We ran BEEF-vdW on an ultrathin sheet of monoclinic Bi4Sb2SeTe8 (space group Cm, no. 8) (1L nanosheet) (remark: doubtful: it includes the strain energy of another functional's geometry) and found that its formation energy is -0.16 eV per atom.
We ran HSE06 on trigonal CoPtNi2Si5 (space group P3m1, no. 156) (remark: doubtful: it includes the strain energy of another functional's geometry) and found that its formation energy is -0.34 eV per atom.
We ran MACE-MPA-0 (machine-learned potential) on Mo2IrNiGe2 (space group P-4m2) and found that its formation energy is -0.11 eV per atom.
When orthorhombic ScMn2C2 (space group Fddd, no. 70) is calculated with LDA (remark: doubtful: it includes the strain energy of another functional's geometry), the formation energy is -0.43 eV per atom.
When tetragonal SrRhGa3 (space group I4mm, no. 107) is calculated with PET-MAD-S 1.6 (machine-learned potential), the formation energy is -0.60 eV per atom.
When PdAuAgIn (space group I-4m2) is calculated with HSE06, the formation energy is -0.35 eV per atom.
When an ultrathin sheet of monoclinic Sc2Sb2Se3Te3 (space group Cm, no. 8) (1L nanosheet) is calculated with r2SCAN+D3(BJ), the formation energy is -0.80 eV per atom.
When orthorhombic Cs2AsPS6 (space group Imm2, no. 44) is calculated with MS1, the formation energy is -0.70 eV per atom.
We ran PBEsol on alpha-Bi2O3 and found that its formation energy is -1.29 eV per atom. In experiments on it, the formation enthalpy is -574 kJ/mol (monoclinic, 298 K).
When tetragonal CdIn2SnP4 (space group I-42m, no. 121) is calculated with PBEsol, the formation energy is -0.14 eV per atom.
When tetragonal ZnCP2 (space group I-42d, no. 122) is calculated with r²SCAN, the formation energy is 0.42 eV per atom.
We ran OFR2 on monoclinic Ge2Sn4S4TeSe (space group Cm, no. 8) (remark: doubtful: it includes the strain energy of another functional's geometry) and found that its formation energy is -0.30 eV per atom.
When orthorhombic AgGaSTe (space group I2_12_12_1, no. 24) is calculated with LDA (remark: doubtful: it includes the strain energy of another functional's geometry), the formation energy is -0.34 eV per atom.
We ran optPBE-vdW on IrCuO3 (space group C2/m) (remark: doubtful: it includes the strain energy of another functional's geometry) and found that its formation energy is -0.77 eV per atom.
When HfZr2S6 (space group P-31m) is calculated with r2SCAN+D3(BJ), the formation energy is -1.88 eV per atom.
We ran optB88-vdW on orthorhombic ZrMoSi (space group Pnma, no. 62) (remark: doubtful: it includes the strain energy of another functional's geometry) and found that its formation energy is -0.66 eV per atom.
When tetragonal CsRbRuCl4Br2 (space group I-4m2, no. 119) is calculated with LDA, the formation energy is -1.40 eV per atom.
When rhombohedral Li2MgZnN2 (space group R3m, no. 160) is calculated with LDA (remark: doubtful: it includes the strain energy of another functional's geometry), the formation energy is -0.72 eV per atom.
When monoclinic CoCuCr2O8 (space group C2/m, no. 12) is calculated with BEEF-vdW (remark: doubtful: it includes the strain energy of another functional's geometry), the formation energy is -1.42 eV per atom.
We ran PET-MAD-S 1.6 (machine-learned potential) on Cd2GeAs4 (space group Pnma) and found that its formation energy is -0.13 eV per atom.
When tetragonal CaScSe2 (space group P4/nmm, no. 129) is calculated with vdW-DF3-opt2 (remark: doubtful: it includes the strain energy of another functional's geometry), the formation energy is -1.85 eV per atom.
When monoclinic BiSbIn6S12 (space group Pm, no. 6) is calculated with PET-OMAD-S (machine-learned potential), the formation energy is -0.51 eV per atom.
We ran PET-OMat-S (machine-learned potential) on monoclinic Ba4Cu3 (space group C2/m, no. 12) and found that its formation energy is 0.03 eV per atom.
When monoclinic Hg3Te2S (space group C2, no. 5) is calculated with r²SCAN (remark: doubtful: it includes the strain energy of another functional's geometry), the formation energy is -0.14 eV per atom.